First-principles data

Calculations on P-3m1 Sb2Te(0001) on P63/mmc WSe2(0001) with r²SCAN+rVV10 with HSE06 band edges (remark: this method failed a lab check: a barrier's change between two metals on one substrate) yield an n-SBH of 0.578 eV and a p-SBH of 0.838 eV.
Calculations on PtGe on top of GaP(001) with r²SCAN with HSE06 band edges (remark: this method failed a lab check: a barrier's change between two contacts on one III–V crystal; this method failed a lab check: a barrier's change between two nitrides or other such compounds on Si or Ge) yield an n-SBH of 1.22 eV and a p-SBH of 1.01 eV.
With r²SCAN+rVV10 with HSE06 band edges, we obtain for fcc Au(110) on tetragonal AlGaAs2(100) [zincblende (110)] (remark: this method failed a lab check: a barrier's change between two metals on one substrate) an n-SBH of 1.12 eV and a p-SBH of 0.630 eV.
Calculations on cubic TaC(100) on hexagonal MoTe2(0001) with r²SCAN+rVV10 with HSE06 band edges (remark: this method failed a lab check: a barrier's change between two metals on one substrate) yield an n-SBH of 0.235 eV and a p-SBH of 0.973 eV.
With r²SCAN+rVV10 with HSE06 band edges, we obtain for orthorhombic Y3Ge4(001) on orthorhombic Ag2BaSnS4(010) (remark: this method failed a lab check: a barrier's change between two metals on one substrate) an n-SBH of 0.878 eV and a p-SBH of 0.443 eV.
Calculations on B2 TbMg(100) on antifluorite Li2O(111) with r²SCAN+rVV10 with HSE06 band edges (remark: this method failed a lab check: a barrier's change between two metals on one substrate; 4f levels left out) yield an n-SBH of 2.15 eV and a p-SBH of 4.52 eV.
With r²SCAN+rVV10 with HSE06 band edges, we obtain for P63/mmc Hf2S(10-10) on Cm B4C(010) (remark: this method failed a lab check: a barrier's change between two metals on one substrate) an n-SBH of 2.17 eV and a p-SBH of 1.61 eV.
With r²SCAN+rVV10 with HSE06 band edges, we obtain for 1L WSSe (S side down) on a TaSe2 electrode (remark: this method failed a lab check: a barrier's change between two contacts, against spectra) an n-SBH of 1.38 eV and a p-SBH of 0.549 eV.
Calculations on HfN on GaAs(001) with r²SCAN with HSE06 band edges (remark: this method failed a lab check: a barrier's change between two contacts on one III–V crystal; this method failed a lab check: a barrier's change between two nitrides or other such compounds on Si or Ge) yield an n-SBH of 0.946 eV and a p-SBH of 0.280 eV.
Calculations on Fm-3m LaS(100) on P63/mmc CuAlO2(10-10) with r²SCAN+rVV10 with HSE06 band edges (remark: this method failed a lab check: a barrier's change between two metals on one substrate) yield an n-SBH of 0.858 eV and a p-SBH of 2.64 eV.
With r²SCAN+rVV10 with HSE06 band edges, we obtain for cubic CoSi(110) on monoclinic Ga4GeO8(001) (remark: this method failed a lab check: a barrier's change between two metals on one substrate) an n-SBH of 0.665 eV and a p-SBH of 3.58 eV.
Calculations on 1L MoSe2 on a Ru(10-11) electrode with r²SCAN+rVV10 with HSE06 band edges (remark: this method failed a lab check: a barrier's change between two contacts, against spectra) yield an n-SBH of 0.842 eV and a p-SBH of 0.963 eV.
Calculations on monoclinic Co2Al9(101) on cuprite Cu2O(111) with r²SCAN+rVV10 with HSE06 band edges (remark: this method failed a lab check: a barrier's change between two metals on one substrate) yield an n-SBH of 0.845 eV and a p-SBH of 1.11 eV.
Calculations on 1L GaS on a RhTe2 electrode with r²SCAN+rVV10 with HSE06 band edges (remark: this method failed a lab check: a barrier's change between two contacts, against spectra) yield an n-SBH of 1.35 eV and a p-SBH of 1.92 eV.
With r²SCAN with hybrid band edges, we obtain for amorphous Nd0.6Hf0.4O1.7 on 4H-SiC (remark: a learned potential made the glass; this method failed a lab check: barrier for electrons; 4f levels left out) a conduction band discontinuity ΔEc (positive if higher in Nd0.6Hf0.4O1.7) of 0.259 eV.
Calculations on TiSi2(010) (Fddd) on orthorhombic AlGaN2(100) [wurtzite (11-20)] with r²SCAN+rVV10 with HSE06 band edges (remark: this method failed a lab check: a barrier's change between two metals on one substrate) yield an n-SBH of 1.82 eV and a p-SBH of 2.57 eV.